Simulation summary

gas-phase protolysis Ru(Me-amd)2(CO)2 + CH3CH(CH3)OH → Ru(CH3CH(CH3)O)(Me-amd)(CO)2 + HMe-amd, HMe-amd: N,N'-dimethylacetamidine, Me-amd: N,N'-dimethylacetamidinate by transition-state theory with Eckart tunneling on PBE0-D3(BJ)//ωB97X-D3(BJ) (remark: the same calculation in ωB97M-V missed its lab check on rates) => log10 of the high-pressure-limit rate constant (cm³ molecule⁻¹ s⁻¹) at 100 °C -24.0, log10 of the high-pressure-limit rate constant (cm³ molecule⁻¹ s⁻¹) at 200 °C -20.8, log10 of the high-pressure-limit rate constant (cm³ molecule⁻¹ s⁻¹) at 300 °C -19.6, log10 of the high-pressure-limit rate constant (cm³ molecule⁻¹ s⁻¹) at 400 °C -19.1
gas-phase abstraction by CH3 from the copper aminoalkoxide Cu(dmap)2, yielding Cu(CH3N(CH3)CH2C(CH3)O)(dmap) and CH4, dmap: 1-dimethylamino-2-propoxide by transition-state theory with Eckart tunneling on r2SCAN-D4//ωB97X-D3(BJ) (remark: not checked against measurements; spin-contaminated) => log10 of the high-pressure-limit rate constant (cm³ molecule⁻¹ s⁻¹) at 100 °C -14.0, log10 of the high-pressure-limit rate constant (cm³ molecule⁻¹ s⁻¹) at 200 °C -13.9, log10 of the high-pressure-limit rate constant (cm³ molecule⁻¹ s⁻¹) at 300 °C -13.7, log10 of the high-pressure-limit rate constant (cm³ molecule⁻¹ s⁻¹) at 400 °C -13.6
gas-phase oxidative addition CuCp + CH3CH2I → Cu(C2H5)CpI by transition-state theory with Eckart tunneling on PW6B95-D3(BJ)//ωB97X-D3(BJ) (remark: the same calculation in ωB97M-V missed its lab check on rates; overstated, as the saddle lies below the reactants; may be far slower at low pressure; backside and radical paths weren't searched) => log10 of the high-pressure-limit rate constant (cm³ molecule⁻¹ s⁻¹) at 100 °C -9.6, log10 of the high-pressure-limit rate constant (cm³ molecule⁻¹ s⁻¹) at 200 °C -9.9, log10 of the high-pressure-limit rate constant (cm³ molecule⁻¹ s⁻¹) at 300 °C -10.4, log10 of the high-pressure-limit rate constant (cm³ molecule⁻¹ s⁻¹) at 400 °C -10.9
the gas-phase silylation ReF6 + Si2Cl6 → Re(SiCl3)F5 + SiCl3F by transition-state theory with Eckart tunneling on PW6B95-D3(BJ)//ωB97X-D3(BJ) (remark: not checked against measurements; strong spin-orbit coupling is left out) => log10 of the high-pressure-limit rate constant (cm³ molecule⁻¹ s⁻¹) at 100 °C -45.4, log10 of the high-pressure-limit rate constant (cm³ molecule⁻¹ s⁻¹) at 200 °C -39.1, log10 of the high-pressure-limit rate constant (cm³ molecule⁻¹ s⁻¹) at 300 °C -34.9, log10 of the high-pressure-limit rate constant (cm³ molecule⁻¹ s⁻¹) at 400 °C -32.0
the gas-phase protolysis Ti(CH3)Cl3 + HI → Ti(CH3)Cl2I + HCl by transition-state theory with Eckart tunneling on PW6B95-D3(BJ)//ωB97X-D3(BJ) (remark: the same calculation in ωB97M-V missed its lab check on rates) => log10 of the high-pressure-limit rate constant (cm³ molecule⁻¹ s⁻¹) at 100 °C -20.5, log10 of the high-pressure-limit rate constant (cm³ molecule⁻¹ s⁻¹) at 200 °C -18.9, log10 of the high-pressure-limit rate constant (cm³ molecule⁻¹ s⁻¹) at 300 °C -17.8, log10 of the high-pressure-limit rate constant (cm³ molecule⁻¹ s⁻¹) at 400 °C -17.0
gas-phase abstraction Rh(EtCp)(CO)2 + H → Rh(cyclo[C(CH2CH2)CHCHCHCH])(CO)2 + H2 by transition-state theory with Eckart tunneling on ωB97M-V//ωB97X-D3(BJ) (remark: not checked against measurements) => log10 of the high-pressure-limit rate constant (cm³ molecule⁻¹ s⁻¹) at 100 °C -16.4, log10 of the high-pressure-limit rate constant (cm³ molecule⁻¹ s⁻¹) at 200 °C -15.2, log10 of the high-pressure-limit rate constant (cm³ molecule⁻¹ s⁻¹) at 300 °C -14.4, log10 of the high-pressure-limit rate constant (cm³ molecule⁻¹ s⁻¹) at 400 °C -13.8
the gas-phase abstraction Pt(CH3)3Cp + O → Pt(CH2)(CH3)2Cp + OH by transition-state theory with Eckart tunneling on ωB97M-V//ωB97X-D3(BJ) (remark: not checked against measurements) => log10 of the high-pressure-limit rate constant (cm³ molecule⁻¹ s⁻¹) at 100 °C -12.6, log10 of the high-pressure-limit rate constant (cm³ molecule⁻¹ s⁻¹) at 200 °C -12.5, log10 of the high-pressure-limit rate constant (cm³ molecule⁻¹ s⁻¹) at 300 °C -12.4, log10 of the high-pressure-limit rate constant (cm³ molecule⁻¹ s⁻¹) at 400 °C -12.3
gas-phase silylation reaction VCl4 + SiH2Cl2 → V(SiHCl2)Cl3 + HCl by transition-state theory with Eckart tunneling on r2SCAN-D4//ωB97X-D3(BJ) (remark: not checked against measurements; spin-contaminated) => log10 of the high-pressure-limit rate constant (cm³ molecule⁻¹ s⁻¹) at 100 °C -35.9, log10 of the high-pressure-limit rate constant (cm³ molecule⁻¹ s⁻¹) at 200 °C -31.3, log10 of the high-pressure-limit rate constant (cm³ molecule⁻¹ s⁻¹) at 300 °C -28.2, log10 of the high-pressure-limit rate constant (cm³ molecule⁻¹ s⁻¹) at 400 °C -26.1
Rh(Me-amd)(CO)2 + Br → Rh(CH3NC(CH2)NCH3)(CO)2 + HBr in the gas phase, Me-amd: N,N'-dimethylacetamidinate by transition-state theory with Eckart tunneling on r2SCAN-D4//ωB97X-D3(BJ) (remark: not checked against measurements; the pair may be trapped as a complex) => log10 of the high-pressure-limit rate constant (cm³ molecule⁻¹ s⁻¹) at 100 °C -12.7, log10 of the high-pressure-limit rate constant (cm³ molecule⁻¹ s⁻¹) at 200 °C -12.6, log10 of the high-pressure-limit rate constant (cm³ molecule⁻¹ s⁻¹) at 300 °C -12.5, log10 of the high-pressure-limit rate constant (cm³ molecule⁻¹ s⁻¹) at 400 °C -12.4
gas-phase silylation reaction RuF5 + SiHCl3 → Ru(SiCl3)F4 + HF by transition-state theory with Eckart tunneling on PW6B95-D3(BJ)//ωB97X-D3(BJ) (remark: not checked against measurements; a far lower saddle may exist) => log10 of the high-pressure-limit rate constant (cm³ molecule⁻¹ s⁻¹) at 100 °C -23.9, log10 of the high-pressure-limit rate constant (cm³ molecule⁻¹ s⁻¹) at 200 °C -22.1, log10 of the high-pressure-limit rate constant (cm³ molecule⁻¹ s⁻¹) at 300 °C -20.8, log10 of the high-pressure-limit rate constant (cm³ molecule⁻¹ s⁻¹) at 400 °C -19.9
abstraction reaction VCl4 + H → VCl3 + HCl in the gas phase by transition-state theory with Eckart tunneling on r2SCAN-D4//ωB97X-D3(BJ) (remark: not checked against measurements) => log10 of the high-pressure-limit rate constant (cm³ molecule⁻¹ s⁻¹) at 200 °C -8.9, log10 of the high-pressure-limit rate constant (cm³ molecule⁻¹ s⁻¹) at 400 °C -9.0
the gas-phase protolysis Al(C2H5)3 + CH3SH → Al(C2H5)2(CH3S) + C2H6 by transition-state theory with Eckart tunneling on r2SCAN-D4//ωB97X-D3(BJ) (remark: the same calculation in ωB97M-V missed its lab check on rates) => log10 of the high-pressure-limit rate constant (cm³ molecule⁻¹ s⁻¹) at 100 °C -13.0, log10 of the high-pressure-limit rate constant (cm³ molecule⁻¹ s⁻¹) at 200 °C -13.4, log10 of the high-pressure-limit rate constant (cm³ molecule⁻¹ s⁻¹) at 300 °C -13.6, log10 of the high-pressure-limit rate constant (cm³ molecule⁻¹ s⁻¹) at 400 °C -13.7